Formula, Symmetry, Case, Theory, Result
Ba₄MgU₃O₁₂, C2/m, -, r²SCAN+U shifted to the HSE06 gap, refractive index at long wavelengths 2.06; electronic permittivity 4.23; refractive index at 589 nm 2.12; birefringence at long wavelengths 0.066; birefringence at 589 nm 0.050; onset of direct absorption at 1 per μm 1.79 eV
CuBO₂, I4̄2d, -, DFT (r2SCAN), distance to the next valence band 0.00 eV
Ca2AlOsO6, P21/c, -, DFT (r2SCAN), quadrupole coupling size (Al) 0.842 MHz; highest NQR line (Al) 0.252 MHz
SnNbSe₂, P6₃/mmc, -, DFT (r2SCAN), mean Bader charge (Sn) 0.36 e; mean Bader charge (Nb) 1.39 e; mean Bader charge (Se) -0.87 e
LaCu3Si, Cmcm, -, DFT (r2SCAN), reflectance (450 nm) 42 %; reflectance (550 nm) 52 %; reflectance (633 nm) 65 %; reflectance (650 nm) 66 %
KAg₅F₆, C2/m, -, r²SCAN + SOC, valence spin splitting 0.00 meV; valence spin splitting coefficient α 0.00 eV Å; conduction spin splitting 0.00 meV; conduction spin splitting coefficient α 0.00 eV Å
LaRu2Ga2, I4/mmm, 99Ru Mössbauer spectrum, DFT (r2SCAN), isomer shift against Ru metal (Ru) 0.05 mm/s; quadrupole coupling (Ru) 0.71 mm/s; field gradient Vzz (Ru) 9.17 ×10²¹ V/m²; field gradient's asymmetry (Ru) 0.00
V2FePtN, P4/mmm, -, DFT (r2SCAN), nearest neighbours (Fe–N) 1.93 Å; nearest neighbours (V–N) 1.97 Å; nearest neighbours (V–Pt) 2.76 Å